formula; space group; case; method; remark; result; lab value
Mg2PbBe2Te5; R3m; -; GGA-PBEsol; -; harmonic average of the effective mass of holes over crystal directions 0.718 m_0; -
CH4As2O; P-42_1m, no. 113; at 3 GPa; r2SCAN+D3(BJ); -; harmonic average of the effective mass of holes over crystal directions 1.282 m_0; -
ordered Hg0.25Cd0.75S0.75Te0.25; R3m, no. 160; -; mTASK; -; harmonic average of the effective mass of holes over crystal directions 0.277 m_0; -
Na2SiN2; C2/m; on the lattice of Na2CN2; GGA-PBEsol; doubtful; harmonic average of the effective mass of holes over crystal directions 1.438 m_0; -
Cs2SrTe2O8; R-3m, no. 166; -; MS0; doubtful; harmonic average of the effective mass of holes over crystal directions 8.249 m_0; -
As2SSe2; C2/m, no. 12; at 2 GPa; MN12-SX; doubtful; harmonic average of the effective mass of holes over crystal directions 0.452 m_0; -
MgTl2Se4; P-42m, no. 111; -; MS-B86bl; -; harmonic average of the effective mass of holes over crystal directions 0.268 m_0; -
H8Zn3P2O12; P2_1/c, no. 14; -; AK13; doubtful; harmonic average of the effective mass of holes over crystal directions 5.215 m_0; -
ScSb3Se4Te2; -; nanosheet, uniaxially strained in-plane by +3%, normal to a shortest lattice vector, remaining dimensions unchanged; r²SCAN; -; "harmonic average of the effective mass of holes over crystal directions 0.602 m_0; E_strain 4.449 meV/atom; uniaxial stress as force per unit width (positive for tension) 1.625 N/m"; -
BaGa2GeO6; R-3; -; GGA-PBEsol; doubtful; harmonic average of the effective mass of holes over crystal directions 2.660 m_0; -
C38H22; P2_1/c, no. 14; at 0.5 GPa; TASK; -; harmonic average of the effective mass of holes over crystal directions 3.231 m_0; -
ordered Mg0.5Zn0.5Se; R3m, no. 160; ε_biax = +2.4% in the (10-10) plane; DFT-LDA; -; harmonic average of the effective mass of holes over crystal directions 0.314 m_0; -
alpha-tin monosulfide; Pnma, no. 62; +1.6% biaxial strain parallel to (001), zero out-of-plane strain; LAK; -; harmonic average of the effective mass of holes over crystal directions 0.699 m_0; unstrained SnS (orthorhombic, Pnma): hole mass = 0.95 m_e (density-of-states)
KAgO2; Pmmm, no. 47; -3% biaxial strain parallel to (001), zero out-of-plane strain; SCAN; doubtful; harmonic average of the effective mass of holes over crystal directions 1.621 m_0; -
wolframite-type gallium tantalate; P2/c, no. 13; +2% biaxial strain parallel to (010), zero out-of-plane strain; GGA-PBEsol; doubtful; harmonic average of the effective mass of holes over crystal directions 2.993 m_0; -
ordered Hf0.25Zr0.75O2; C2/m, no. 12; fixed HfTi3O8 cell; revTPSS; doubtful: a control may not isolate what it is meant to, or may not be quite as described; harmonic average of the effective mass of holes over crystal directions 1.607 m_0; -
BaHfSb2O8; C2/m; -1.5% biaxial strain in the (001) plane; HSE; doubtful; harmonic average of the effective mass of holes over crystal directions 3.256 m_0; -
Sn2Cd3S3Se2; Imm2, no. 44; -; GGA-PBEsol; -; harmonic average of the effective mass of holes over crystal directions 2.536 m_0; -
CO2; R-3c; at 1 GPa; r²SCAN; doubtful; harmonic average of the effective mass of holes over crystal directions 4.523 m_0; -
Bi2Si3O9; P6_3/m, no. 176; +1.5% biaxial strain parallel to (10-10), zero out-of-plane strain; GGA-PBEsol; -; "harmonic average of the effective mass of holes over crystal directions 2.322 m_0; E_strain 1.995 meV/atom; mean biaxial stress (tension positive) 1.896 GPa"; -
calcium chromate; Imma, no. 74; -; LAK; -; harmonic average of the effective mass of holes over crystal directions 2.620 m_0; -
Pb4Hf3O10; I4/mmm, no. 139; -; GGA-PBEsol; -; harmonic average of the effective mass of holes over crystal directions 0.577 m_0; -
KAgHgS2; C2/m, no. 12; ε_biax = -1.5% in the (010) plane; GGA-PBEsol; doubtful; harmonic average of the effective mass of holes over crystal directions 0.201 m_0; -
Ge4Sb2S7; R-3m; -2% uniaxial strain along [1-100]; r2SCAN+rVV10; doubtful; harmonic average of the effective mass of holes over crystal directions 0.217 m_0; -